Computed values

* SiClF* on Si-terminated C54-TiSi2(111): rev-vdW-DF2 minimum adsorbate–surface Si–Ti distance 2.48 angstrom, shortest adsorbate-surface Si-Si bond length 2.57 angstrom, F-Si bond length of the adsorbed species 1.62 angstrom, Si-Cl bond length of the adsorbed species 2.09 angstrom